Computed values

Within SevenNet-l3i5 (machine-learned potential), CdCr2Te4 (Fd-3m) (remark: without LO-TO splitting) is found to have an ω_max(Γ) of 230 cm^-1.

ZnPtF₆ (No. 148) was studied in GGA-PBEsol, where its calculated Eg equals 2.13 eV.